InAl5NSb5 (P3m1, no. 156) was studied in r2SCAN, where its near-Fermi-level density of states (DOS, window half-width ≈ 0.4 eV) equals 0.098 states/eV per atom.

ordered MgSe0.125Te0.875 (Fmm2, no. 42) was studied in WC, where its hole effective mass (harmonic mean over directions) equals 0.734 m_e.

Within PBEsol, Hf2NbGeO8 (Cmmm) is found to have a VRH shear modulus G of 105.7 GPa, a Young's modulus E in the Hill approximation of 268.1 GPa, a Poisson's ratio (Voigt–Reuss–Hill average) of 0.268, a polycrystalline longitudinal sound velocity of 6.556 km s⁻¹, a polycrystalline transverse sound velocity of 3.690 km s⁻¹ and a Debye temperature from elastic constants of 540.0 K.

ZnGaSnSb3 (Imm2, no. 44) was studied in r2SCAN, where its near-Fermi-level density of states (DOS, window half-width ≈ 0.2 eV) equals 0.019 states/eV per atom, its VRH shear modulus G equals 28.04 GPa, its Young's modulus E in the Hill approximation equals 70.63 GPa, its Poisson's ratio (Voigt–Reuss–Hill average) equals 0.259, its polycrystalline longitudinal sound velocity equals 3.935 km s⁻¹ and its polycrystalline transverse sound velocity equals 2.243 km s⁻¹.